CsKH₂Br₄ in I422; SevenNet-0+D3(BJ) (machine-learned potential); enthalpy of formation: -1.24 eV per atom
Ta₂CoNi₃ in R3̄m; PBEsol; enthalpy of formation: -0.27 eV per atom
RbSnSb in P3m1; PBEsol+D3; enthalpy of formation: -0.33 eV per atom
Ba₂TlInBr₅Cl in P1; r²SCAN; enthalpy of formation: -1.95 eV per atom